First-principles data

## BaPbSn₂O₆ (space group I4̄2m), Ta incorporated on the Sn sublattice (TaSn), 1 of 6 replaced
PBE results
remark: doubtful
substitution energy: -4.33 eV

## SiGeN₂O (space group P2₁), Sb incorporated on the Ge sublattice (SbGe), 1 of 6 replaced
PET-OMat-S (machine-learned potential) results
substitution energy: 3.01 eV

## Zr₂N (space group P4₂/mnm), Sn incorporated on the Zr sublattice (SnZr), 1 of 16 replaced
PBEsol results
substitution energy: 2.73 eV

## ilmenite-type MgSnO3 (space group R-3), Si substituting for Sn, 1 in 8
PBEsol results
substitution energy: -2.64 eV